At the DFT-r2SCAN level, Ru2SmSi2(001) (No. 139) shows a surface energy of 1.56 J/m2. According to DFT-r2SCAN, a (411) slab of Ga-1212 (GaCu2YSr2O7) (remark: may be polar) has a surface energy of 1.13 J/m2. According to DFT-r2SCAN, PtNbGe(111) (No. 62) (remark: perhaps lowered by a distortion) has a surface energy of 1.55 J/m2. At the DFT-r2SCAN level, AlNaP(0001) (No. 164) shows a surface energy of 0.13 J/m2. According to DFT-PBEsol, Al3NiZr2(11-23) (No. 166) (no spin) has a surface energy of 1.96 J/m2. At the DFT-r2SCAN level, ZrHfC(100) (No. 12) shows a surface energy of 1.72 J/m2. According to DFT-r2SCAN, CoLa8BaSi6O26(0001) (No. 143) has a surface energy of 0.80 J/m2. At the DFT-r2SCAN level, GaZnGd(11-24) (No. 194) shows a surface energy of 1.26 J/m2.